crystal	symmetry	system	functional	remark	result
GeLu2MgO6	R3	-	TASK	doubtful	hole eff. mass (directional harmonic avg.) 2.252 m_e
Al3Cu2NiTiY2	Amm2	-	HSE06	-	E_form -0.45 eV/atom
Cr2In	I4/mmm	-	RPA@r²SCAN	-	E_form 0.21 eV/atom
cobalt monoboride	P63/mmc	keeping the PtB lattice	PET-OMat-S (machine-learned potential)	-	frequency of the lowest Γ-point optical mode (negative values denote imaginary frequencies) 93.38 cm-1
Au2GeHgS2Se2	C2	-	HSE06	-	E_form -0.21 eV/atom
CsK2P2RbZn	R3m	-	M05-2X	-	calculated min. direct gap 3.127 eV
AsCa4ClSSe	I-4m2	-	r2SCAN	-	calculated min. direct gap 1.794 eV
AlC2CsO4S2	P-1	-	HSE06	-	frequency of the highest optical mode at Γ in the computed cell 1524 cm-1
CPdV2	R3m	-	PBEsol	-	bulk modulus B_0 229 GPa
AuHfMnRh	F-43m	keeping the HfMnRuRh lattice	r2SCAN	-	⟨d_NN⟩ 2.717 Å; average distance from the Au site to its 8 nearest neighbors 2.717 Å
Ir2ZnZr	P4/mmm	(110) plane strained biaxially by +0.75%	PBEsol	-	frequency of the lowest Γ-point optical mode (negative values denote imaginary frequencies) 117.5 cm-1
Cl2F4Rb2Ti	C2/m	-	HSE06	-	E_form -2.91 eV/atom
Al4Sb3As	P-43m	-	PET-OMat-S+D3(BJ) (machine-learned potential)	-	G_H 30.28 GPa; isotropic Young's modulus in the Voigt–Reuss–Hill (VRH) scheme 77.43 GPa; frequency of the highest optical mode at Γ in the computed cell 352.7 cm-1; ΔE_mix vs. F-43m AlAs and F-43m AlSb 20.12 meV/atom; ν (Hill average) 0.279; Vickers hardness H_V from an empirical formula 4.572 GPa
F6INa	R-3	-	PBEsol	-	hole eff. mass (directional harmonic avg.) 2.934 m_e
InSe2V	P-6m2	[0001]–[1-100] shear strain: +1.5%	PBEsol	without LO-TO splitting	highest-frequency Γ mode without LO–TO splitting 384 cm-1
Se5SnSr4	R-3m	-	PBEsol	-	static dielectric constant ε_0 21.5